Calculated properties

Within PBE, Pb₆SeTe₅ (space group P2/m) (remark: doubtful) is found to have an average electron effective mass of 0.13 m0.

Within PBE, YSc₂InN₄ (space group R3m) (+1.5% equibiaxial strain in (0001), other strain components zero) is found to have an average electron effective mass of 0.44 m0.

YSc₂In₂N₅ (space group Cm) was studied in PBEsol, where its average electron effective mass equals 0.45 m0.

When unstrained Nb2O5 (phase not stated) is measured, the electron mass is 3 m_e (density-of-states). niobium pentoxide (Nb₂O₅) (space group Pbam) (+1% strain applied along the [010] axis) was studied in PBEsol, where its average electron effective mass equals 0.74 m0.

Ba₂SrZr₃O₉ (space group P3̄m1) was studied in PBE, where its average electron effective mass equals 0.50 m0.

SnSi7C8 (space group P3m1) was studied in PBEsol, where its average electron effective mass equals 0.37 m0.

Within PBEsol, ordered Cd₀.₇₅Zn₀.₂₅Te (space group Cm) (+1.5% isotropic strain within the (001) plane) is found to have an average electron effective mass of 0.06 m0.

Within optB88-vdW, Ca₃SnI₈ (space group P3m1) is found to have an average electron effective mass of 0.46 m0.

strontium aluminum niobate (Sr₂AlNbO₆) (space group P4/mmm) was studied in r2SCAN+rVV10 (remark: doubtful), where its average electron effective mass equals 0.44 m0.

dipotassium sodium hexafluoroaluminate (K₂NaAlF₆) (space group Fm3̄m) was studied in PBEsol, where its average electron effective mass equals 0.53 m0.

Sc₅InN₆ (space group Cmmm) was studied in LDA (remark: doubtful: the gap is so narrow that the bands may be inverted), where its average electron effective mass equals 0.24 m0.

Within LDA, Hf2SnSiO8 (space group I-4m2) is found to have an average electron effective mass of 0.59 m0.

ordered Mo₀.₅W₀.₅O₃ (space group P4mm) (-2.4% strain applied along the [110] axis) was studied in PBE (remark: doubtful: the cells may differ in a second way, such as a distortion that only some of them made, so their differences needn't come from the stated change), where its average electron effective mass equals 0.35 m0.

Within PBEsol, K3Br2I (space group I4/mmm) is found to have an average electron effective mass of 0.36 m0.

Within PBE, K2TaNbO6 (space group P4/mmm) (at 10 GPa) (remark: doubtful) is found to have an average electron effective mass of 0.40 m0.

SnGeSi₂O₈ (space group P3) (+1.6% isotropic strain within the (0001) plane) was studied in r2SCAN, where its average electron effective mass equals 0.65 m0.

ZrSi2O6 (space group C2) (on the lattice of GeSi2O6) was studied in AM05 (remark: doubtful), where its average electron effective mass equals 0.75 m0.

Within LDA, Ga₂B₂N₃As (space group Pmm2) (pressurized to 8 GPa) is found to have an average electron effective mass of 0.41 m0.

MoSeTe (space group P-6m2) was studied in PBE+D3(BJ) (remark: doubtful), where its average electron effective mass equals 0.48 m0.

ordered Sn₀.₂₅Si₀.₇₅O₂ (space group C2/m) (-0.5% isotropic strain within the (100) plane) was studied in r2SCAN, where its average electron effective mass equals 0.40 m0.

Within PBE, CuGaAsCl (space group I212121) (remark: doubtful: the gap is so narrow that the bands may be inverted) is found to have an average electron effective mass of 0.08 m0.

InGaO₃ (space group C2/m) was studied in r2SCAN, where its average electron effective mass equals 0.21 m0.

Within TPSS, BaPbHf₂O₆ (space group P4/mmm) (remark: doubtful) is found to have an average electron effective mass of 0.81 m0.

Within LDA, ScGe₂SbTe₅ (space group P3m1) (remark: doubtful: the gap is so narrow that the bands may be inverted) is found to have an average electron effective mass of 0.12 m0.